Simulation summary

| Compound | Space group | System | Theory | Result | experiment |
|---|---|---|---|---|---|
| In2B4PSb5 | P3m1 | -1.5% biaxial strain in the (0001) plane | rev-vdW-DF2 | density of states within about 0.4 eV of the Fermi level 0.328 states/eV per atom; mean in-plane stress, positive in tension -0.958 GPa | - |
| Ti10Zn8InGa | I4/mmm | - | SG4 | density of states within about 0.4 eV of the Fermi level 0.969 states/eV per atom | - |
| tetragonal CrN | I4/mmm | -1% strain applied along the [100] axis | r2SCAN | density of states within about 0.4 eV of the Fermi level 0.102 states/eV per atom; largest spin moment on one atom 2.521 μB; energy relative to the unstrained cell 1.642 meV/atom; uniaxial stress, positive in tension -5.172 GPa | unstrained CrN (phase not stated): ordered moment = 2.4 μB (for Cr, 77 K) |
| FePt4PdSb | P4/mmm | - | r2SCAN | density of states within about 0.4 eV of the Fermi level 0.482 states/eV per atom; largest spin moment on one atom 3.595 μB | - |
| trigonal Ni8AuInSn2 | P3m1 | 4 GPa | r2SCAN+SOC | density of states within about 0.4 eV of the Fermi level 0.784 states/eV per atom | - |
| Rb2VCl2Br4 | I4/mmm | spins 120° spiral | LDA | density of states within about 0.4 eV of the Fermi level 0.459 states/eV per atom; largest spin moment on one atom 0.898 μB; energy relative to the parallel start 15.40 meV per V atom | - |
| cubic CuBr2 | Pa-3 | - | r2SCAN | density of states within about 0.4 eV of the Fermi level 0.688 states/eV per atom; spin polarisation near the Fermi level -46.16 % | - |
| orthorhombic W2VSnS8 | Imm2 | - | BEEF-vdW | density of states within about 0.4 eV of the Fermi level 0.244 states/eV per atom; spin polarisation near the Fermi level 32.10 %; largest spin moment on one atom 1.131 μB | - |
| orthorhombic NbMo11 | Immm | - | r2SCAN | density of states within about 0.4 eV of the Fermi level 0.548 states/eV per atom | - |
| La4LuZr3Bi2Sb2 | C2 | - | HSE06 | density of states within about 0.4 eV of the Fermi level 1.022 states/eV per atom | - |
| tetragonal BaFeMnP2 | I-4m2 | - | HSE06 | density of states within about 0.4 eV of the Fermi level 0.088 states/eV per atom; spin polarisation near the Fermi level -8.76 %; largest spin moment on one atom 4.134 μB | - |
| triclinic C3H6N10Te3 | P1 | 2 GPa | LDA | density of states within about 0.4 eV of the Fermi level 0.140 states/eV per atom | - |
| hexagonal Y3IrCuNiAl3 | P-62c | - | MS-B86bl | density of states within about 0.4 eV of the Fermi level 0.780 states/eV per atom | - |
| tetragonal WRhPtPd | P4mm | - | r2SCAN+rVV10 | density of states within about 0.4 eV of the Fermi level 0.755 states/eV per atom | - |
| orthorhombic MnCoSi | Pnma | +1% biaxial strain in the (001) plane | PBEsol | density of states within about 0.4 eV of the Fermi level 0.708 states/eV per atom; spin polarisation near the Fermi level -19.58 %; largest spin moment on one atom 2.720 μB; energy relative to the unstrained cell 1.888 meV/atom; mean in-plane stress, positive in tension 2.879 GPa | unstrained MnCoSi (TiNiSi type, Pnma): ordered moment = 3 μB (for Mn, approximate) |
| orthorhombic CaCdCu4O6 | Pmm2 | (001)-plane biaxial strain: +1% | r2SCAN | density of states within about 0.4 eV of the Fermi level 0.290 states/eV per atom; energy relative to the unstrained cell 1.281 meV/atom; mean in-plane stress, positive in tension 1.796 GPa | - |